Computed values

When TaPt (#221) is calculated with r2SCAN+rVV10, the volume is 16.8 Å³/atom.

We ran HSE06 on Cr$_{4}$Co$_{2}$CAs (#164) (on the lattice of Cr4Zn2CAs) and found that its net spin moment is 2.41 Bohr magnetons per atom.

We ran r²SCAN on TaVIr$_{2}$ (#123) (P4/mmm order with 100% unlike pairs) and found that its volume is 14.8 Å³/atom.

We ran PBEsol on Mg2Pt4B (Cmmm) (at 12 GPa) and found that its volume is 13.9 Å³/atom.

We ran optB88-vdW on C3H12AlN (R3m) (at 1 GPa) (remark: doubtful) and found that its hole effective mass (harmonic mean over directions) is 3.505 mₑ.

We ran HSE06+D3 on CClN (Pmmn) (on the lattice of CBrN) and found that its mean nearest-neighbour (NN) spacing is 1.307 Å and its mean first-shell distance at the Cl site is 1.607 Å.

When MoSi (#198) is calculated with MACE-MPA-0 (machine-learned potential), the VRH shear modulus G is 83.47 GPa, the Young's modulus (Voigt–Reuss–Hill average) is 221.2 GPa, the stiffness matrix element C11 is 328.0 GPa, the stiffness matrix element C12 is 152.5 GPa, the stiffness matrix element C44 is 80.74 GPa and the ν (Hill average) is 0.325.

We ran r²SCAN on Cd$_{3}$ZnSe$_{3}$Te (#6) and found that its hole effective mass (harmonic mean over directions) is 0.269 mₑ.

When Ba$_{3}$CaS$_{4}$ (#51) is calculated with LDA (remark: doubtful: it includes the strain energy of another functional's geometry), the formation energy from the elements is -2.17 eV atom⁻¹.

When PSeO (#139) is calculated with MACE-MPA-0 (machine-learned potential), the lowest zone-center optical phonon frequency (negative if imaginary) is -379.8 cm⁻¹.

When ScPd$_{6}$Sb (#123) is calculated with SevenNet-l3i5 (machine-learned potential), the formation energy from the elements is -0.62 eV atom⁻¹.

When chromium gold nitride (Cr₂AuN) (Pmmn) is calculated with PET-OMat-S (machine-learned potential) (remark: not the ground state), the formation energy from the elements is -0.24 eV atom⁻¹.

We ran LDA on Hf$_{2}$NbSe$_{3}$Te$_{3}$ (#156) (-1% biaxial strain in the (0001) plane) and found that its density of states within about 0.2 eV of the Fermi energy is 0.447 states/eV per atom.

We ran PBEsol on Cu$_{3}$Ag$_{2}$Sn (#38) (+3.6% uniaxial strain along [100]) and found that its density of states within about 0.2 eV of the Fermi energy is 0.284 states/eV per atom, its energy relative to the unstrained structure is 3.462 meV atom⁻¹ and its stress along the uniaxial loading direction (positive for tension) is 1.898 GPa.

When Co$_{2}$Ni$_{3}$PtGe$_{6}$ (#6) is calculated with PBEsol, the volume is 13.1 Å³/atom.

We ran HSE06 on NaCaIrH$_{6}$ (#129) (-0.8% biaxial strain in the (001) plane) and found that its out-of-plane strain ε$_{⊥}$ for the (001) orientation is 0.439 %.

When CoNi$_{2}$ (#12) (-3% uniaxial strain along [010]) is calculated with PET-OMat-S (machine-learned potential), the energy relative to the unstrained structure is 4.656 meV atom⁻¹ and the stress along the uniaxial loading direction (positive for tension) is -4.462 GPa.

When a sheet of Hf$_{4}$ZrSe$_{10}$ (+3% biaxial strain in its plane) is calculated with r²SCAN (remark: doubtful), the effective mass of electrons is 0.46 mₑ.

We ran PET-OMat-S (machine-learned potential) on TiCr$_{5}$Ga$_{2}$ (#115) and found that its lowest zone-center optical phonon frequency (negative if imaginary) is 115.6 cm⁻¹.

We ran r²SCAN on Ba$_{2}$FeTaO$_{6}$ (#123) (-0.8% biaxial strain in the (001) plane) (remark: not the ground state) and found that its density of states within about 0.2 eV of the Fermi energy is 0.161 states/eV per atom, its spin polarization near E$_{F}$ is -72.03 %, its maximum local spin moment is 3.959 μB, its energy relative to the unstrained structure is 2.101 meV atom⁻¹ and its mean in-plane stress σ$_{∥}$ (positive = tensile) is -2.789 GPa.

When Ru$_{8}$Cu (#139) is calculated with PET-OMat-S (machine-learned potential), the volume is 13.7 Å³/atom.

We ran vdW-DF2 on AuAg$_{2}$Sn$_{4}$ (#12) (+3% biaxial strain in the (001) plane) and found that its density of states within about 0.2 eV of the Fermi energy is 0.425 states/eV per atom.

We ran HISS on C$_{10}$H$_{4}$Br$_{4}$N$_{2}$ (#9) (at 2 GPa) and found that its calculated minimum direct band gap is 4.484 eV.

When RbMnSe$_{2}$ (#15) is calculated with PBEsol, the volume is 28.7 Å³/atom.